Computed values

ωB97M-V/SMD//B3LYP-D4 predicts that the second transition state for Nb–O bond cleavage in the Nb2O5 cluster model NbO(OH)2-ONbO(OH)2 by HF and H3O⁺ in aqueous solution (3 further explicit waters, etchant at 1 mol/L, its parts already together, a path on which the metal first binds the new group; at this point: Nb-O breaks) has an IAO charge on the leaving O of -0.63 e.